Relaxed structures from a DFT study of these cases:
- interstitial C in RhSi (Pnma)
- a neutral Rh vacancy in RhSi (Pnma)
- C trapped at a vacancy of Rh in RhSi (Pnma)
- a neutral Si vacancy in RhSi (Pnma)
- C trapped at a vacancy of Si in RhSi (Pnma)
- C migration by the interstitial mechanism in RhSi (Pnma)

They can include metastable forms, forms that only their symmetry keeps from distorting, and reference structures, such as a clean host or a free molecule. Many lattices were held, and may come from another functional. Learned potentials proposed many of the starting structures, and made any amorphous part.

A supercell (1 C, 48 Rh and 48 Si atoms), relaxed in r2SCAN:
97
Lattice="0 9.2835 6.3852 0 -9.2835 6.3852 11.102 0 -6.3852" pbc="T T T"
Si 10.102 -0.77 -3.6
Si 10.097 2.325 -3.545
Si 6.558 0.79 -2.869
Rh 8.317 -3.945 -2.011
Rh 8.317 -0.697 -2.011
Rh 8.314 2.302 -1.896
Rh 11.099 -6.95 -1.282
Rh 11.088 -3.867 -1.301
Rh 11.088 -0.775 -1.301
Rh 5.515 -0.749 -1.324
Rh 5.527 2.282 -1.299
Rh 11.099 2.308 -1.282
Rh 11.092 5.405 -1.279
Si 9.34 -2.321 -0.52
Si 9.374 -5.405 -0.372
Si 3.813 -2.321 -0.354
Si 3.775 0.765 -0.36
Si 9.374 0.763 -0.372
Si 9.308 6.962 -0.417
Si 9.379 3.812 -0.323
Si 7.29 -4.071 0.229
Si 7.29 -0.571 0.229
Si 1.767 -0.779 0.367
Si 7.292 2.334 0.354
Si 7.316 5.394 0.386
C 7.744 -2.321 0.602
Rh 5.563 -5.417 1.296
Rh 5.648 -2.321 1.305
Rh 11.061 -2.321 1.284
Rh 0.033 0.797 1.298
Rh 5.563 0.775 1.296
Rh 5.55 3.859 1.29
Rh 8.347 -8.458 1.886
Rh 8.339 -5.425 1.9
Rh 2.83 -2.321 1.899
Rh 2.799 0.773 1.9
Rh 8.339 0.783 1.9
Rh 8.347 3.815 1.886
Rh 2.774 3.883 1.899
Rh 8.338 6.962 1.879
Rh 8.406 -2.321 2.396
Si 4.512 -6.974 2.827
Si 4.555 -3.866 2.839
Si 4.555 -0.776 2.839
Si 4.512 2.332 2.827
Si 10.097 2.316 2.841
Si 4.515 5.425 2.809
Si 10.101 5.411 2.785
Si 10.097 -3.914 2.887
Si 10.097 -0.727 2.888
Si 1.03 -2.321 3.534
Si 6.558 3.851 3.516
Si 6.57 6.962 3.539
Si 6.555 -5.45 3.55
Si 1.029 -5.412 3.553
Si 1.029 0.769 3.553
Si 6.555 0.808 3.55
Si 1.029 3.869 3.574
Si 6.553 -2.321 3.793
Rh 2.76 -6.968 4.485
Rh 8.309 -4.041 4.546
Rh 2.764 -3.863 4.482
Rh 2.764 -0.779 4.482
Rh 8.309 -0.601 4.546
Rh 2.76 2.325 4.485
Rh 8.314 2.339 4.489
Rh 2.757 5.43 4.484
Rh 2.757 8.495 4.484
Rh 5.528 -3.952 5.12
Rh 11.092 -0.764 5.106
Rh 5.528 -0.691 5.12
Rh 5.527 2.359 5.087
Rh 5.515 5.39 5.061
Si 3.767 -5.425 6.027
Si 3.797 -2.321 6.014
Si 3.767 0.783 6.027
Si 3.775 3.877 6.025
Si 9.379 0.829 6.062
Si 1.739 -3.85 6.745
Si 1.739 -0.792 6.745
Si 7.292 2.307 6.74
Si 1.763 -6.957 6.757
Si 7.316 -0.753 6.771
Si 1.763 2.314 6.757
Si 1.767 5.42 6.752
Rh 0.006 -5.392 7.69
Rh 5.562 -2.321 7.664
Rh 0.006 0.749 7.69
Rh 5.55 0.782 7.675
Rh 0.033 3.844 7.684
Rh 0.02 6.962 7.66
Rh 2.773 -2.321 8.284
Rh 2.774 0.758 8.284
Rh 2.799 3.868 8.285
Si 4.515 -0.783 9.194
Si 1.011 -2.321 9.944
Si 1.029 0.772 9.959

A supercell (1 C, 48 Rh and 48 Si atoms), relaxed in r2SCAN:
97
Lattice="0 9.2835 6.3852 0 -9.2835 6.3852 11.102 0 -6.3852" pbc="T T T"
Si 10.078 -0.773 -3.575
Si 10.075 2.323 -3.568
Si 6.579 0.794 -2.828
Rh 8.315 -3.87 -1.905
Rh 8.315 -0.77 -1.905
Rh 8.32 2.326 -1.901
Rh 11.087 -6.918 -1.292
Rh 11.089 -3.861 -1.312
Rh 11.089 -0.78 -1.312
Rh 5.537 -0.725 -1.3
Rh 11.087 2.277 -1.292
Rh 5.55 2.354 -1.288
Rh 11.066 5.388 -1.294
Si 3.769 -2.32 -0.476
Si 9.337 -5.402 -0.363
Si 9.345 -2.32 -0.39
Si 9.337 0.761 -0.363
Si 9.344 3.858 -0.366
Si 3.828 0.895 -0.291
Si 9.307 6.963 -0.335
Si 7.284 -3.874 0.344
Si 7.284 -0.767 0.344
Si 1.763 -0.742 0.371
Si 7.32 2.317 0.36
Si 7.299 5.413 0.38
Rh 5.573 -5.428 1.305
Rh 11.1 -5.356 1.323
Rh 5.521 -2.321 1.261
Rh 11.1 0.715 1.323
Rh 0.012 0.79 1.268
Rh 5.573 0.787 1.305
Rh 5.57 3.857 1.297
Rh 2.764 -2.32 1.842
Rh 8.343 -8.496 1.896
Rh 8.335 -5.403 1.895
Rh 8.291 -2.321 1.853
Rh 2.787 0.809 1.905
Rh 8.334 0.762 1.895
Rh 2.786 3.883 1.896
Rh 8.343 3.855 1.896
Rh 8.337 6.963 1.913
Si 4.529 -6.965 2.845
Si 4.521 -3.86 2.807
Si 10.011 -3.811 2.833
Si 4.521 -0.781 2.807
Si 10.011 -0.83 2.833
Si 4.529 2.324 2.845
Si 10.075 2.32 2.817
Si 4.563 5.396 2.831
Si 10.078 5.416 2.81
Si 1.01 -5.401 3.536
Si 6.571 -5.407 3.549
Si 1.021 -2.321 3.523
Si 6.547 -2.321 3.532
C 11.057 -2.32 3.542
Si 1.01 0.76 3.536
Si 6.571 0.766 3.549
Si 1.003 3.816 3.555
Si 6.579 3.848 3.557
Si 6.554 6.963 3.581
Si 1.692 6.963 3.82
Rh 2.764 -6.881 4.502
Rh 2.759 -3.858 4.464
Rh 8.292 -3.88 4.502
Rh 2.759 -0.783 4.464
Rh 8.292 -0.761 4.502
Rh 2.764 2.24 4.502
Rh 8.32 2.317 4.484
Rh 2.792 5.132 4.509
Rh 2.792 8.794 4.509
Rh 5.536 -3.869 5.091
Rh 5.536 -0.772 5.091
Rh 11.066 -0.746 5.091
Rh 5.55 2.289 5.097
Rh 5.537 5.368 5.085
Si 3.801 -5.375 6.036
Si 3.829 -2.321 5.976
Si 3.801 0.734 6.036
Si 9.344 0.785 6.019
Si 3.828 3.748 6.094
Si 1.754 -3.864 6.736
Si 1.755 -0.777 6.736
Si 7.32 2.326 6.745
Si 1.745 -6.923 6.757
Si 7.299 -0.77 6.765
Si 1.745 2.282 6.757
Si 1.763 5.385 6.756
Rh 0.01 -2.321 7.62
Rh 5.584 -2.321 7.676
Rh 5.57 0.786 7.683
Rh 0.012 3.853 7.654
Rh 0.004 6.963 7.659
Rh 2.856 -2.321 8.217
Rh 2.786 0.76 8.282
Rh 2.788 3.833 8.29
Si 4.563 -0.753 9.216
Si 1.003 0.827 9.94

A supercell (1 C, 48 Rh and 48 Si atoms), relaxed in r2SCAN:
97
Lattice="0 9.2835 6.3852 0 -9.2835 6.3852 11.102 0 -6.3852" pbc="T T T"
Si 10.085 2.289 -3.55
Si 10.073 -0.773 -3.528
Si 6.564 0.766 -2.824
Rh 8.305 -3.874 -1.904
Rh 8.304 2.329 -1.905
Rh 8.324 -0.773 -1.831
Rh 11.088 -6.935 -1.289
Rh 11.091 -3.877 -1.296
Rh 5.552 -0.772 -1.283
Rh 11.09 -0.773 -1.253
Rh 5.519 2.322 -1.308
Rh 11.091 2.33 -1.296
Rh 11.088 5.388 -1.289
Si 9.351 -5.421 -0.364
Si 9.353 -2.359 -0.377
Si 3.796 -2.313 -0.364
Si 3.796 0.769 -0.364
Si 9.353 0.813 -0.378
Si 9.351 3.875 -0.364
Si 9.341 6.971 -0.375
Si 7.25 -3.973 0.3
Si 1.758 -0.773 0.349
Si 7.25 2.428 0.299
Si 7.307 -0.772 0.446
Si 7.296 5.45 0.352
Rh 5.547 -5.443 1.286
Rh 5.567 -2.342 1.301
Rh 0.006 0.747 1.286
Rh 5.566 0.799 1.301
Rh 5.547 3.898 1.286
Rh 8.331 -8.518 1.915
Rh 8.331 -5.459 1.888
Rh 8.33 -2.594 1.869
Rh 2.784 -2.31 1.898
Rh 2.784 0.765 1.897
Rh 8.331 1.05 1.868
Rh 2.785 3.858 1.897
Rh 8.331 3.914 1.888
Rh 8.331 6.972 1.915
C 8.63 -0.772 2.459
Si 10.438 -0.773 2.743
Si 4.526 -6.976 2.823
Si 4.518 -3.885 2.82
Si 4.54 -0.772 2.812
Si 4.518 2.34 2.82
Si 4.525 5.431 2.824
Si 10.085 5.449 2.836
Si 10.105 -3.972 2.859
Si 10.105 2.426 2.859
Si 6.555 -5.423 3.542
Si 6.555 3.878 3.543
Si 1.033 -5.389 3.555
Si 6.513 -2.378 3.572
Si 1.021 -2.308 3.565
Si 1.021 0.763 3.565
Si 6.513 0.833 3.571
Si 1.033 3.843 3.554
Si 6.564 6.972 3.562
Rh 2.764 -6.956 4.484
Rh 2.763 -3.86 4.483
Rh 8.305 -3.883 4.484
Rh 2.768 -0.772 4.486
Rh 8.295 -0.773 4.468
Rh 2.763 2.315 4.482
Rh 8.305 2.337 4.483
Rh 2.763 5.411 4.485
Rh 2.773 8.511 4.484
Rh 11.094 -0.773 5.047
Rh 5.524 -3.899 5.095
Rh 5.549 -0.772 5.07
Rh 5.524 2.352 5.096
Rh 5.519 5.416 5.077
Si 3.78 -5.417 6.021
Si 3.788 -2.313 6.02
Si 3.788 0.768 6.02
Si 9.341 0.768 6.011
Si 3.78 3.871 6.021
Si 1.761 -6.98 6.747
Si 1.773 -3.893 6.738
Si 1.773 2.347 6.738
Si 7.296 2.288 6.737
Si 1.761 5.435 6.747
Si 1.733 -0.773 6.781
Si 7.302 -0.773 6.758
Rh 0.015 -5.48 7.677
Rh 0.016 -2.472 7.664
Rh 5.559 -2.305 7.668
Rh 5.559 0.758 7.668
Rh 0.016 0.926 7.664
Rh 0.015 3.934 7.678
Rh 0.006 6.99 7.671
Rh 2.787 -2.334 8.283
Rh 2.788 0.788 8.283
Rh 2.785 3.88 8.282
Si 4.526 -0.773 9.219
Si 1.048 -2.385 9.956
Si 1.048 0.839 9.955

A supercell (1 C, 48 Rh and 48 Si atoms), relaxed in r2SCAN:
97
Lattice="0 9.2835 6.3852 0 -9.2835 6.3852 11.102 0 -6.3852" pbc="T T T"
Si 10.102 -0.772 -3.574
Si 10.09 2.323 -3.56
Si 6.564 0.793 -2.827
Rh 8.321 -3.898 -1.909
Rh 8.326 -0.772 -1.948
Rh 8.32 2.351 -1.909
Rh 11.09 -6.968 -1.295
Rh 11.093 -3.885 -1.295
Rh 5.543 -0.774 -1.285
Rh 11.088 -0.772 -1.294
Rh 11.092 2.338 -1.294
Rh 5.544 2.353 -1.294
Rh 11.091 5.42 -1.295
Si 9.352 -5.438 -0.373
Si 3.795 -2.331 -0.379
Si 9.366 -2.341 -0.411
Si 3.795 0.786 -0.379
Si 9.365 0.794 -0.41
Si 9.351 3.891 -0.373
Si 9.362 6.952 -0.35
Si 7.378 -0.776 0.223
Si 7.328 -3.924 0.335
Si 7.328 2.377 0.337
Si 1.778 -0.773 0.367
Si 7.305 5.426 0.358
Rh 5.558 -5.419 1.295
Rh 5.587 -2.382 1.277
Rh 11.089 -2.331 1.29
Rh 0.023 0.779 1.294
Rh 5.586 0.837 1.278
Rh 11.086 0.784 1.291
Rh 5.558 3.874 1.295
Rh 8.339 -8.503 1.899
Rh 8.336 -5.426 1.892
Rh 2.799 -2.331 1.902
Rh 8.304 -2.313 1.872
Rh 2.799 0.786 1.901
Rh 8.3 0.758 1.872
Rh 2.783 3.872 1.899
Rh 8.336 3.881 1.891
Rh 8.34 6.958 1.899
C 6.696 -0.772 2.124
Si 4.527 -6.959 2.832
Si 4.522 -3.886 2.838
Si 10.08 -3.88 2.825
Si 4.46 -0.772 2.834
Si 10.125 -0.774 2.839
Si 4.522 2.341 2.837
Si 10.078 2.333 2.823
Si 4.527 5.414 2.832
Si 10.091 5.415 2.825
Si 1.018 -5.419 3.55
Si 6.57 -5.401 3.549
Si 1.018 3.872 3.55
Si 6.571 3.855 3.548
Si 1.016 -2.328 3.559
Si 6.568 -2.252 3.594
Si 6.568 0.706 3.598
Si 1.017 0.782 3.558
Si 6.565 6.944 3.558
Rh 2.765 -6.954 4.485
Rh 2.759 -3.863 4.488
Rh 8.304 -3.847 4.469
Rh 2.747 -0.773 4.505
Rh 8.353 -0.775 4.539
Rh 2.759 2.318 4.487
Rh 8.304 2.302 4.467
Rh 2.765 5.409 4.485
Rh 2.782 8.511 4.482
Rh 5.53 -3.85 5.088
Rh 5.519 -0.775 5.14
Rh 5.529 2.307 5.089
Rh 5.543 5.384 5.09
Si 3.789 -5.406 6.022
Si 3.774 -2.33 6.037
Si 3.774 0.784 6.037
Si 9.361 0.785 6.034
Si 3.788 3.861 6.023
Si 1.759 -6.955 6.744
Si 7.304 2.312 6.743
Si 1.759 5.409 6.745
Si 1.749 -3.872 6.752
Si 1.739 -0.773 6.767
Si 7.301 -0.773 6.787
Si 1.749 2.325 6.752
Rh 0.008 -5.42 7.676
Rh 5.556 -2.333 7.686
Rh 5.554 0.787 7.685
Rh 0.008 3.873 7.676
Rh 0.024 6.96 7.68
Rh 2.772 -2.326 8.288
Rh 2.772 0.78 8.288
Rh 2.783 3.866 8.285
Si 4.529 -0.773 9.203
Si 1.021 -2.323 9.945
Si 1.02 0.777 9.945
Rh 0.016 -0.774 11.483

A supercell (1 C, 48 Rh and 48 Si atoms), relaxed in r2SCAN:
97
Lattice="0 9.2835 6.3852 0 -9.2835 6.3852 11.102 0 -6.3852" pbc="T T T"
Si 10.086 -0.769 -3.59
Si 10.095 2.3 -3.549
Si 6.545 0.802 -2.866
Rh 8.289 -0.68 -1.985
Rh 8.306 -3.851 -1.864
Rh 8.305 2.318 -1.902
Rh 11.098 -6.951 -1.281
Rh 11.075 -3.866 -1.256
Rh 5.517 -0.759 -1.322
Rh 5.529 2.309 -1.293
Si 9.395 -2.211 -0.55
Si 9.349 -5.423 -0.362
Si 3.799 -2.323 -0.359
Si 3.792 0.771 -0.368
Si 9.401 0.84 -0.424
Si 9.324 6.944 -0.383
Si 9.359 3.832 -0.311
Si 7.247 -0.8 0.308
Si 7.281 -3.946 0.361
Si 1.769 -0.786 0.374
Si 7.294 2.322 0.362
Si 7.302 5.393 0.391
C 8.963 -1.197 1.112
Rh 5.552 -5.431 1.284
Rh 5.585 -2.346 1.282
Rh 10.94 -2.153 1.328
Rh 5.602 0.744 1.283
Rh 0.027 0.765 1.292
Rh 5.557 3.858 1.295
Rh 8.342 -8.48 1.869
Rh 8.332 -5.524 1.898
Rh 2.793 -2.327 1.906
Rh 8.428 0.746 1.861
Rh 2.815 0.756 1.893
Rh 8.335 3.835 1.928
Rh 2.785 3.868 1.895
Rh 8.322 6.957 1.901
Rh 8.281 -2.692 2.126
Si 4.52 -6.962 2.828
Si 4.524 -3.881 2.841
Si 4.556 -0.798 2.828
Si 4.543 2.307 2.816
Si 4.519 5.417 2.813
Si 10.073 5.422 2.839
Si 10.121 -3.972 2.875
Si 10.135 -0.657 2.942
Si 10.113 2.359 2.858
Si 1.049 0.8 3.529
Si 6.58 0.762 3.545
Si 1.044 3.867 3.548
Si 6.55 6.974 3.537
Si 1.028 -5.398 3.573
Si 6.555 -5.425 3.553
Si 6.537 -2.361 3.643
Si 1.019 -2.316 3.567
Si 6.55 3.868 3.556
Rh 2.766 -6.952 4.49
Rh 2.749 -3.868 4.492
Rh 2.777 -0.77 4.479
Rh 8.31 -0.732 4.466
Rh 2.776 2.329 4.474
Rh 8.316 2.324 4.475
Rh 2.767 5.421 4.478
Rh 2.755 8.495 4.481
Rh 8.321 -3.993 4.565
Rh 5.524 -3.906 5.116
Rh 5.548 -0.767 5.101
Rh 11.088 -0.768 5.133
Rh 0.013 -0.698 5.072
Rh 0.008 2.344 5.092
Rh 5.538 2.311 5.074
Rh 0.001 5.389 5.1
Rh 5.537 5.425 5.075
Si 3.778 -5.415 6.033
Si 3.772 -2.321 6.017
Si 3.793 0.778 6.013
Si 9.357 0.791 6.02
Si 3.797 3.876 6.013
Si 1.77 -0.741 6.741
Si 1.78 2.341 6.745
Si 7.285 2.3 6.712
Si 1.771 -6.972 6.755
Si 1.726 -3.872 6.769
Si 7.302 -0.779 6.758
Si 1.766 5.421 6.751
Rh 0.01 -5.452 7.677
Rh 5.529 -2.317 7.671
Rh 0.048 0.841 7.684
Rh 5.555 0.783 7.666
Rh 0.018 3.88 7.698
Rh 0.004 6.948 7.681
Rh 2.706 -2.309 8.274
Rh 2.792 0.791 8.29
Rh 2.787 3.881 8.286
Si 4.507 -0.771 9.193
Si 0.998 -2.325 9.974
Si 1.054 0.796 9.973

A supercell (1 C, 47 Rh and 48 Si atoms), relaxed in r2SCAN:
96
Lattice="0 9.2835 6.3852 0 -9.2835 6.3852 11.102 0 -6.3852" pbc="T T T"
C 10.622 0.861 -4.236
Si 10.136 -0.836 -3.589
Si 10.079 2.48 -3.469
Si 6.582 0.782 -2.848
Rh 8.311 -3.865 -1.898
Rh 8.319 -0.764 -1.931
Rh 8.298 2.347 -1.896
Rh 11.095 -3.893 -1.287
Rh 11.097 -0.817 -1.281
Rh 5.531 -0.739 -1.299
Rh 5.538 2.317 -1.304
Rh 11.094 5.454 -1.29
Rh 11.038 -7.029 -1.23
Rh 11.093 2.375 -1.236
Si 9.356 -5.419 -0.359
Si 3.798 -2.272 -0.36
Si 9.353 -2.317 -0.369
Si 9.363 0.778 -0.386
Si 3.747 0.86 -0.323
Si 9.351 3.887 -0.347
Si 9.362 6.985 -0.348
Si 7.301 -3.85 0.35
Si 7.307 -0.764 0.338
Si 1.75 -0.775 0.392
Si 7.305 2.319 0.357
Si 7.298 5.408 0.359
Si 0.707 1.621 0.916
Rh 5.565 -5.4 1.281
Rh 5.56 -2.304 1.292
Rh 5.568 0.773 1.295
Rh 5.57 3.852 1.289
Rh 8.39 -8.488 1.856
Rh 8.337 -5.391 1.893
Rh 2.793 -2.317 1.91
Rh 8.332 -2.307 1.888
Rh 2.756 0.849 1.891
Rh 8.341 0.768 1.889
Rh 2.82 3.844 1.93
Rh 8.336 3.865 1.895
Rh 8.353 6.947 1.89
Si 4.531 -6.964 2.801
Si 4.529 -3.869 2.829
Si 4.521 -0.76 2.828
Si 10.079 -0.755 2.836
Si 4.524 2.316 2.839
Si 10.066 2.306 2.837
Si 4.514 5.394 2.819
Si 10.084 5.37 2.849
Si 10.077 -3.816 2.851
Si 6.56 -5.415 3.54
Si 1.025 -5.473 3.573
Si 1.024 -2.355 3.557
Si 6.557 -2.331 3.555
Si 0.962 0.787 3.607
Si 6.563 0.771 3.553
Si 1.044 3.891 3.573
Si 6.555 3.876 3.553
Si 6.571 6.977 3.55
Rh 2.783 -6.976 4.399
Rh 2.76 -3.955 4.494
Rh 8.308 -3.858 4.494
Rh 2.759 -0.806 4.476
Rh 8.306 -0.793 4.47
Rh 2.756 2.31 4.483
Rh 8.277 2.346 4.458
Rh 2.764 5.485 4.496
Rh 2.759 8.575 4.489
Rh 5.526 -3.897 5.09
Rh 5.534 -0.785 5.093
Rh 11.093 -0.723 5.15
Rh 5.526 2.317 5.095
Rh 5.533 5.439 5.08
Si 3.792 -2.358 6.008
Si 3.798 0.759 6.01
Si 9.306 0.781 5.98
Si 3.788 3.877 5.999
Si 3.745 -5.518 6.064
Si 1.774 -3.932 6.75
Si 1.759 -0.8 6.73
Si 7.311 2.339 6.742
Si 1.769 5.411 6.739
Si 7.315 -0.78 6.756
Si 1.783 2.314 6.757
Rh 0.028 -5.31 7.7
Rh 0.015 -2.297 7.699
Rh 5.567 -2.336 7.677
Rh 0.02 0.772 7.681
Rh 5.581 0.765 7.676
Rh 0.019 3.844 7.704
Rh 0.033 6.863 7.681
Rh 2.795 -2.341 8.273
Rh 2.799 0.719 8.257
Rh 2.796 3.893 8.262
Si 4.538 -0.78 9.215
Si 1.031 -2.28 9.95
Si 1.03 0.802 9.939

A supercell (1 C, 47 Rh and 48 Si atoms), relaxed in r2SCAN:
96
Lattice="0 9.2835 6.3852 0 -9.2835 6.3852 11.102 0 -6.3852" pbc="T T T"
C 10.498 0.774 -4.302
Si 10.083 -0.892 -3.532
Si 10.083 2.44 -3.532
Si 6.531 0.773 -2.792
Rh 8.314 -3.896 -1.893
Rh 8.292 -0.809 -1.894
Rh 8.291 2.356 -1.894
Rh 11.09 -3.879 -1.305
Rh 5.524 -0.794 -1.282
Rh 11.09 -0.762 -1.31
Rh 5.524 2.34 -1.282
Rh 11.089 2.311 -1.309
Rh 11.09 5.425 -1.305
Rh 11.086 -7 -1.225
Si 9.344 -5.476 -0.363
Si 3.784 -2.323 -0.352
Si 9.357 -2.329 -0.369
Si 9.338 0.773 -0.386
Si 9.356 3.876 -0.369
Si 9.343 7.023 -0.363
Si 3.776 0.773 -0.343
Si 10.1 -8.51 0.283
Si 7.305 -3.877 0.354
Si 1.734 -0.772 0.404
Si 7.307 -0.776 0.361
Si 7.307 2.322 0.361
Si 7.305 5.424 0.355
Rh 5.573 -5.427 1.291
Rh 5.564 -2.323 1.3
Rh 5.574 0.773 1.291
Rh 5.563 3.869 1.299
Rh 8.28 -8.508 1.933
Rh 8.341 -5.415 1.893
Rh 2.787 -2.34 1.904
Rh 8.338 -2.333 1.885
Rh 2.773 0.773 1.894
Rh 8.344 0.773 1.894
Rh 2.787 3.887 1.904
Rh 8.339 3.88 1.884
Rh 8.341 6.963 1.894
Si 4.529 -6.961 2.841
Si 4.538 -3.873 2.827
Si 10.08 -3.821 2.837
Si 4.531 -0.771 2.831
Si 4.53 2.317 2.831
Si 4.538 5.419 2.827
Si 10.081 5.368 2.836
Si 10.066 -0.745 2.854
Si 10.066 2.292 2.853
Si 0.94 0.774 3.431
Si 1.018 -2.329 3.55
Si 6.575 0.774 3.545
Si 1.018 3.875 3.549
Si 1.032 -5.429 3.556
Si 6.565 -5.405 3.552
Si 6.589 -2.289 3.563
Si 6.589 3.837 3.561
Si 6.565 6.952 3.552
Rh 2.755 -6.962 4.488
Rh 2.765 -3.871 4.486
Rh 8.313 -3.841 4.493
Rh 2.756 -0.762 4.476
Rh 8.275 -0.743 4.466
Rh 2.755 2.308 4.475
Rh 8.274 2.293 4.464
Rh 2.765 5.417 4.487
Rh 2.755 8.508 4.489
Rh 5.537 -3.851 5.087
Rh 5.525 -0.757 5.101
Rh 5.525 2.305 5.1
Rh 5.538 5.396 5.087
Rh 11.086 -0.738 5.16
Si 3.784 -5.414 6.032
Si 3.798 -2.305 6.015
Si 3.79 0.773 6.025
Si 3.798 3.851 6.015
Si 1.761 -3.843 6.742
Si 1.754 -0.762 6.729
Si 7.339 -0.726 6.73
Si 1.754 2.308 6.729
Si 7.339 2.275 6.728
Si 1.761 5.39 6.742
Si 1.734 -6.966 6.789
Rh 0.017 -5.305 7.668
Rh 0.015 -2.273 7.682
Rh 5.573 -2.31 7.677
Rh 0.01 0.773 7.676
Rh 5.542 0.773 7.699
Rh 0.015 3.82 7.682
Rh 0.017 6.851 7.668
Rh 2.795 -2.304 8.281
Rh 2.782 0.773 8.281
Rh 2.796 3.85 8.28
Si 4.529 -0.777 9.227
Si 1.032 -2.308 9.942
Si 1.024 0.773 9.94

A supercell (1 C, 48 Rh and 47 Si atoms), relaxed in r2SCAN:
96
Lattice="0 9.2835 6.3852 0 -9.2835 6.3852 11.102 0 -6.3852" pbc="T T T"
Si 10.084 -0.756 -3.57
Si 10.116 2.376 -3.573
Si 6.577 0.78 -2.826
Rh 8.309 -3.859 -1.911
Rh 8.321 -0.761 -1.904
Rh 8.337 2.331 -1.904
Rh 11.086 -6.993 -1.326
Rh 11.088 -3.838 -1.325
Rh 5.543 -0.771 -1.294
Rh 11.095 -0.753 -1.306
Rh 5.547 2.327 -1.282
Si 9.337 -5.416 -0.394
Si 3.788 -2.329 -0.367
Si 9.347 -2.316 -0.372
Si 3.792 0.778 -0.358
Si 9.366 0.796 -0.384
Si 9.354 3.867 -0.362
Si 9.367 6.938 -0.386
Si 7.308 -3.87 0.354
Si 1.759 -0.765 0.362
Si 7.314 -0.78 0.359
Si 7.312 2.316 0.365
Si 7.313 5.419 0.364
Rh 11.062 -5.417 1.2
Rh 5.564 -5.416 1.31
Rh 5.562 -2.328 1.298
Rh 0.016 0.805 1.28
Rh 5.56 0.768 1.295
Rh 5.53 3.868 1.312
Rh 8.346 -8.493 1.895
Rh 8.323 -5.417 1.894
Rh 2.786 -2.318 1.904
Rh 8.345 -2.338 1.896
Rh 2.781 0.782 1.916
Rh 8.344 0.764 1.89
Rh 8.33 3.868 1.894
Rh 8.344 6.971 1.89
Rh 2.695 3.867 2.038
Si 4.529 -6.966 2.847
Si 4.529 -3.866 2.847
Si 10.115 -3.926 2.808
Si 4.534 -0.778 2.833
Si 10.084 -0.793 2.818
Si 4.523 2.313 2.831
Si 10.086 2.314 2.814
Si 4.524 5.423 2.831
Si 10.086 5.422 2.815
Si 1.005 -5.416 3.562
Si 6.572 -5.417 3.563
Si 1.025 -2.31 3.55
Si 6.577 -2.329 3.56
Si 1.008 0.788 3.551
Si 6.572 0.766 3.552
Si 6.567 3.868 3.562
Si 6.573 6.97 3.552
C 1.349 3.869 3.835
Rh 2.765 -6.95 4.516
Rh 2.765 -3.883 4.516
Rh 8.338 -3.881 4.481
Rh 2.767 -0.776 4.493
Rh 8.321 -0.787 4.481
Rh 8.308 2.311 4.472
Rh 2.749 2.409 4.494
Rh 2.752 5.328 4.493
Rh 2.767 8.511 4.494
Rh 0.05 2.43 5.006
Rh 0.054 5.291 5
Rh 5.547 -3.876 5.103
Rh 5.543 -0.777 5.091
Rh 11.094 -0.793 5.081
Rh 5.528 2.315 5.091
Rh 5.53 5.421 5.092
Si 3.792 -2.327 6.027
Si 3.787 0.781 6.018
Si 9.346 0.769 6.013
Si 3.773 -5.416 6.074
Si 3.817 3.868 6.076
Si 1.76 -0.784 6.746
Si 7.315 -0.768 6.744
Si 7.307 2.321 6.737
Si 1.735 -6.932 6.771
Si 1.734 -3.9 6.772
Si 1.754 2.323 6.767
Si 1.754 5.411 6.766
Rh 0.016 -2.351 7.666
Rh 5.561 -2.317 7.68
Rh 0.017 0.76 7.656
Rh 5.562 0.779 7.683
Rh 0.016 3.868 7.662
Rh 0.017 6.973 7.655
Rh 2.781 -2.33 8.302
Rh 2.786 0.769 8.29
Rh 2.788 3.867 8.308
Si 4.533 -0.771 9.218
Si 1.008 -2.337 9.94
Si 1.025 0.762 9.936
